{"compound": "RbKCeCl6", "space_group": "P-31c", "method": "r2SCAN+rVV10", "magnitude of the Cl quadrupole coupling constant [MHz]": 7.74, "highest ν_NQR(Cl) [MHz]": 3.91}